r²SCAN on HSE06 geometries gives a S–O defect pair (S_Si–Oᵢ) in c-silicon (charge +1, spin 1/2, about C1 symmetry, nucleus: Si with 4 Si at 2.35 to 2.36 Å, 3.65 Å from the atom with the most spin) (remark: the isotropic part lacks core polarization) a ²⁹Si isotropic hyperfine coupling constant of -31.7 MHz and an anisotropic part b of the silicon-29 hyperfine interaction (where A∥ = a + 2b) of -2.33 MHz.